{"compound": "BaSrRu2Ir2O12", "space_group": "C2", "method": "BEEF-vdW", "density of states within about 0.4 eV of the Fermi level [states/eV per atom]": 0.461, "spin polarisation near the Fermi level [%]": 19.33, "largest spin moment on one atom [μB]": 1.122}
{"compound": "Pb5S2SeTe2", "space_group": "C2", "system": "bismuth on the sulfur site (Bi_S) (site 1 of 2), 1 in 6", "method": "PET-OMAD-S (machine-learned potential)", "substitution energy [eV]": 1.60}
{"compound": "CrCo2 (010)", "space_group": "Cmcm", "system": "19.1 Å film", "method": "DFT (PBEsol)", "work function [eV]": 5.17}
{"compound": "LaAl2Si2", "space_group": "P-3m1", "system": "neutral N interstitial, 45-atom cell", "method": "MS-B86bl", "density of states within about 0.4 eV of the Fermi level [states/eV per atom]": 0.310}
{"compound": "FePd2Zn", "space_group": "P4/mmm", "system": "(110) surface, 7.8 Å film", "method": "HSE06 hybrid DFT", "work function [eV]": 4.43}
{"compound": "Li3LaAt6", "space_group": "C2", "system": "neutral vacant lithium site (Va_Li) (site 2 of 3), 30-atom cell", "method": "r2SCAN+D4", "net spin moment of the cell [μB]": 0.996, "largest spin moment on one atom [μB]": 0.137}
{"compound": "Zn2Si2As3Sb", "space_group": "C2", "method": "GW (G0W0@HSE06)", "computed widest gap near the Fermi level [eV]": 1.352, "computed gap between filled and empty levels [eV]": 1.352}
{"compound": "BaCaLa", "space_group": "P4/nmm", "system": "neutral calcium-on-lanthanum antisite defect (Ca_La), 24-atom cell, from the pure elements", "method": "PET-OMAD-S (machine-learned potential)", "remark": "doubtful: it relaxed to a cell whose proportions differ from the given one's by over 8%", "formation energy [eV]": 0.21}
{"compound": "Sc3Pd2AlGa3", "space_group": "P-6", "method": "r2SCAN meta-GGA", "volume [Å³ per atom]": 17.5}
{"compound": "MgPt6Al", "space_group": "P4/mmm", "system": "neutral Al vacancy, 32-atom cell", "method": "r2SCAN+SOC", "density of states within about 0.4 eV of the Fermi level [states/eV per atom]": 0.722}
{"compound": "Sn4Si4CGe7", "space_group": "Cm", "method": "r2SCAN meta-GGA", "lattice constant a [Å]": 27.36, "lattice constant b [Å]": 4.001, "lattice constant c [Å]": 6.970, "β of the conventional cell [°]": 104.6}
{"compound": "TaNbMo2C4", "space_group": "Cm", "method": "HSE06 hybrid DFT", "remark": "doubtful: it includes the strain energy of another functional's geometry", "energy of mixing from Ta3NbC4 and NbMo3C4 in the Fmm2 structure [meV/atom]": 2.579}
{"compound": "chalcopyrite CuInS2", "space_group": "I-42d", "system": "Tl substituting for In, 6.25% Tl", "method": "r2SCAN meta-GGA", "lattice constant a [Å]": 5.528, "lattice constant c [Å]": 11.14, "mean distance from the doped site to its 4 nearest neighbours [Å]": 2.579, "change in volume per atom [%]": 0.333}
{"compound": "InGaPSb", "space_group": "Pmm2", "system": "(100) surface, 10.5 Å film", "method": "DFT (PBEsol)", "electron affinity [eV]": 4.12}
{"compound": "Mg3Y2Au4", "system": "slab cut parallel to the (10-10) plane, about 8 Å thick (on the ordered crystal's own axes), with Ag for the outermost Au", "method": "HSE12", "work function [eV]": 3.34}
{"compound": "Y2Pt6P", "space_group": "C2/m", "system": "neutral interstitial platinum (Pt_i), 36-atom cell, from the pure elements", "method": "optB88-vdW", "remark": "doubtful: it includes the strain energy of another functional's geometry", "formation energy [eV]": 2.86}
{"compound": "Fe2Co2Ni (110)", "space_group": "I4mm", "system": "6.9 Å film", "method": "BEEF-vdW", "work function [eV]": 4.63}
{"compound": "BaAgSi (001)", "space_group": "P213", "system": "13.6 Å film", "method": "DFT (PBEsol)", "surface energy [J/m²]": 0.84}
{"compound": "W2MoTe6", "space_group": "P3m1", "method": "HSE06 hybrid DFT", "computed widest gap near the Fermi level [eV]": 1.225, "computed gap between filled and empty levels [eV]": 1.225}
{"compound": "W2B3 (100)", "space_group": "Imm2", "system": "7.6 Å film", "method": "N12", "computed band gap [eV]": 0.00}
{"compound": "RuSb", "space_group": "Pnma", "method": "OFR2", "density of states within about 0.4 eV of the Fermi level [states/eV per atom]": 0.870}
{"compound": "Ca2CuO3", "space_group": "Immm", "system": "(100) surface, 6.5 Å film", "method": "HSE06 hybrid DFT", "density of states within about 0.2 eV of the Fermi level [states/eV per atom]": 0.218}
{"compound": "wurtzite MgSe", "system": "bismuth on the magnesium site (Bi_Mg), 1 in 24", "method": "r2SCAN+D3(BJ)", "net spin moment of the cell [μB]": 1, "largest spin moment on one atom [μB]": 0.374}
{"compound": "Hf2GaN (11-20)", "space_group": "R-3m", "system": "9.5 Å film", "method": "HSE06 hybrid DFT", "work function [eV]": 3.31}
{"compound": "TaW2SnS8", "space_group": "Cm", "system": "two-dimensional (2D) nanosheet, 2 layers", "method": "HSE06+D3(BJ)", "work function [eV]": 6.08}
{"compound": "ZnN6", "space_group": "P1", "method": "HSE06 hybrid DFT", "computed widest gap near the Fermi level [eV]": 5.260, "computed gap between filled and empty levels [eV]": 5.260}
{"compound": "Cu2Si (10-10)", "space_group": "P-62m", "system": "21.9 Å film", "method": "HISS", "remark": "doubtful: it includes the strain energy of another functional's geometry", "surface energy [J/m²]": 1.20}
{"compound": "Ca4AlGa3O10", "space_group": "C2", "method": "r2SCAN meta-GGA", "remark": "doubtful", "hole mass (harmonic mean over directions) [m_e]": 1.327}
{"compound": "Ga2B5N6As", "space_group": "Cm", "system": "neutral vacant nitrogen site (Va_N) (site 4 of 6), 42-atom cell, from the pure elements", "method": "DFT (PBEsol)", "formation energy [eV]": 2.48}
{"compound": "ScRh3Si7", "space_group": "R-3c", "system": "Sn substituting for Si (9-fold site), 1 in 28", "method": "r2SCAN meta-GGA", "lattice constant a [Å]": 7.577, "lattice constant c [Å]": 19.67, "mean distance from the doped site to its 9 nearest neighbours [Å]": 2.708, "change in volume per atom [%]": 1.533}
{"compound": "CuSeO4", "space_group": "C2/c", "system": "neutral vacant copper site (Va_Cu), 36-atom cell, from the pure elements", "method": "r2SCAN meta-GGA", "formation energy [eV]": 4.22}
{"compound": "SrCa2Ga (110)", "space_group": "P4/mmm", "system": "10.6 Å film", "method": "DFT (PBEsol)", "density of states within about 0.2 eV of the Fermi level [states/eV per atom]": 0.950}